DFT results

rSCAN predicts that cubic titanium(IV) sulfide (space group Fd-3m, cubic) (shear strain of +3.38% between the [001] and [110] directions) has an energy relative to the unstrained cell of 3.004 meV/atom and a shear stress of 1.474 GPa.

DFT (r2SCAN) predicts that Bi2 Ge1 O5 (space group Cmc2<sub>1</sub>, orthorhombic) (ε = -3.6% along [010], all other strain components zero) has an energy relative to the unstrained cell of 9.211 meV/atom and a uniaxial stress, positive in tension of -5.290 GPa.

DFT (r2SCAN) gives HfOSe (space group P4/nmm) (-0.75% biaxial strain in the (110) plane) an energy relative to the unstrained cell of 1.545 meV/atom and a mean in-plane stress, positive in tension of -2.147 GPa.

MACE-MPA-0 (machine-learned potential) gives Co2Pt2NiAl5 (space group Amm2) (-1.2% uniaxial strain along [010]) an energy relative to the unstrained cell of 0.663 meV/atom and a uniaxial stress, positive in tension of -1.276 GPa.

CHGNet 0.3.0 (machine-learned potential) gives Mo3 V5 (space group P4/mmm, tetragonal) (-1.2% axial strain in the [001] direction) an energy relative to the unstrained cell of 0.784 meV/atom and a uniaxial stress, positive in tension of -1.478 GPa.

DFT-PBEsol gives In3 N1 P2 (space group P3m1, trigonal) (+1.6% equibiaxial strain in (0001), other strain components zero) an energy relative to the unstrained cell of 5.476 meV/atom and a mean in-plane stress, positive in tension of 2.556 GPa.

SevenNet-l3i5 (machine-learned potential) gives Be2 Mg1 S5 Zn2 (space group R3m, rhombohedral) (-3% equibiaxial strain in (10-10), other strain components zero) an energy relative to the unstrained cell of 20.21 meV/atom and a mean in-plane stress, positive in tension of -6.223 GPa.

rev-vdW-DF2 predicts that Ga2 Mg2 S5 (space group P-3m1, trigonal) (+2% isotropic strain within the (0001) plane) has an energy relative to the unstrained cell of 6.510 meV/atom and a mean in-plane stress, positive in tension of 2.596 GPa.

PET-OMat-S (machine-learned potential) predicts that Co5 Cu1 (space group P2/m, monoclinic) (-1.5% isotropic strain within the (010) plane) has an energy relative to the unstrained cell of 5.512 meV/atom and a mean in-plane stress, positive in tension of -5.387 GPa.

SevenNet-l3i5 (machine-learned potential) predicts that La2 Li1 O6 Ru1 (space group P2<sub>1</sub>/c, monoclinic) (+2.4% equibiaxial strain in (001), other strain components zero) has an energy relative to the unstrained cell of 9.467 meV/atom and a mean in-plane stress, positive in tension of 4.724 GPa.

DFT-PBEsol gives O1 Se3 Te1 (space group P1, triclinic) (ε = +4.5% along [010], all other strain components zero) an energy relative to the unstrained cell of 4.873 meV/atom and a uniaxial stress, positive in tension of 1.341 GPa.

PET-OMat-S (machine-learned potential) predicts that In3Ag2Co2Sb3 (space group P3m1) (-3.6% uniaxial strain along [1-100]) has an energy relative to the unstrained cell of 5.154 meV/atom and a uniaxial stress, positive in tension of -2.036 GPa.